Q: What does hybrid DFT (HSE06) give for a Fe_Mo center in rhombohedral MoS2?
A: The r_min(Fe–S), charge state q = 0 is 2.42 Å, the Fe off-site displacement, q = 0 is 0.01 Å, the r_min(Fe–S), charge state q = -1 is 2.42 Å, the Fe off-site displacement, q = -1 is 0.06 Å, the r_min(Fe–S), charge state q = -3 is 2.41 Å and the Fe off-site displacement, q = -3 is 0.01 Å.